Simulation summary

α-cristobalite SiO2 (101) with silanol number αOH = 4.9 nm⁻² (single silanols), C atom (in C12H34N4Zr; bonded to 3 H and N; C-N 1.46 Å; one of 3 alike) of reacted Zr(NEtMe)4 (turned into C12H34N4Zr (with H2 from the slab, on O)), 0.61 nm⁻² coverage | PBEsol ΔSCF on r2SCAN+rVV10 geometries (remark: not checked against measurements; other products may be lower) | C 1s CLS vs. C bonded to 3 H and N in gaseous tetrakis(ethylmethylamido)zirconium(IV) 0.32 eV
amorphous Al2O3 surface at a coverage of 7.2 OH per nm², C atom (bonded to 2 F, and to O and Al of the surface) of intact adsorbed CF2, 0.90 nm⁻² coverage | HSE06 ΔSCF on r2SCAN+rVV10 geometries (remark: not checked against measurements; one small patch, and a learned potential made the glass; the surface is metastable, as it has a lower form; at best metastable, as a reacted form is lower; a bond of the surface opens) | C 1s chemical shift referenced to the carbon atom bonded to 2 F in the free CF2 molecule -4.08 eV
pristine ruthenium (0001) substrate, C atom (in C10H10ClHf; bonded to H, 2 C and Hf, and to Ru of the surface; one of 2 alike) of reacted HfCp2Cl2 (split into C10H10ClHf (on Ru) and Cl (on Ru)), 0.99 nm⁻² coverage | PBEsol ΔSCF on r2SCAN+rVV10 geometries (remark: not checked against measurements; other products may be lower) | core-level C 1s binding-energy shift (relative to C bonded to H, 2 C and Hf in gaseous HfCp2Cl2, after adding the adsorbate-free surface's work function) -0.76 eV
Mo(110), with half a layer of O in threefold hollows (2×1), C atom (bonded to 3 H and O) of intact adsorbed SiMe3(OMe), coverage 0.89 per nm² | PBEsol ΔSCF on r2SCAN+rVV10 geometries (remark: not checked against measurements; at best metastable, as a reacted form is lower) | core-level C 1s binding-energy shift (relative to C bonded to 3 H and O in gaseous SiMe3(OMe), after adding the adsorbate-free surface's work function) -0.88 eV
Si(100)-(2×1), with one Cl on each dimer atom, C atom (in C7H6O; bonded to H and 2 C; one of 5 alike) of reacted benzaldehyde (inserted into a surface Si-Si bond), coverage 0.85 per nm² | HSE06 ΔSCF on r2SCAN+rVV10 geometries (remark: not checked against measurements; other products may be lower) | core-level C 1s binding-energy shift (relative to C bonded to H and 2 C in gaseous benzaldehyde, 1.38 and 1.39 Å from its heavy neighbours) -1.29 eV
C [Fd-3m], interstitial C, charge -2, atom: C with 3 C at 1.33 to 1.40 Å, bonded to the defect's own C | PBEsol ΔSCF on r2SCAN geometries (remark: such values missed their lab check) | C 1s binding energy shift with respect to the pristine bulk -6.75 eV
bare NiAl(110), C atom (in a molecule with no bond to the surface; bonded to 3 C and Ru; one of 2 alike) of intact adsorbed Ru(EtCp)2, coverage 1.08 per nm² | RPBE ΔSCF on r2SCAN+rVV10 geometries (remark: not checked against measurements; the hole is probably overscreened in this small cell) | core-level C 1s binding-energy shift (relative to C bonded to 3 C and Ru in gaseous Ru(EtCp)2, after adding the adsorbate-free surface's work function) -0.56 eV
HfO2(-111) (monoclinic, hydroxylated, 2.3 terminal OH nm⁻² + 2.3 bridging OH nm⁻²), C atom (in C5H5Hf; bonded to H, 2 C and Hf; one of 5 alike) of the adsorbed product of the step O-H* + (O)2Hf(C5H5)(NMe2)* → (O)3Hf(C5H5)* + HNMe2 (earlier: HfCp(NMe2)3 binds at O-H and loses NMe2 as HNMe2, then the grafted group loses NMe2 as HNMe2 to another O-H), 0.76 nm⁻² coverage | PBEsol ΔSCF on r2SCAN+rVV10 geometries (remark: not checked against measurements; the product may have lower forms) | C 1s XPS chemical shift vs. C bonded to H, 2 C and Hf in the free HfCp(NMe2)3 molecule 0.15 eV